Computed values

Crystal & Symmetry & System & Method & Result \\
\hline
SnSeTe & - & sheet & LDA & N(E) within ~0.2 eV of E$_F$ 0.406 states/eV per atom \\
ZnCd$_2$S$_2$Se & #156 & - & PET-OMat-S (machine-learned potential) & elastic stiffness constant C$_{44}$ 17.61 GPa \\
sodium lanthanum oxide (NaLaO$_2$) & #166 & - & PBEsol & volume 16.2 Å3/atom \\
W$_5$HfCN$_5$ & #156 & - & PBE & N(E) within ~0.4 eV of E$_F$ 0.373 states/eV per atom \\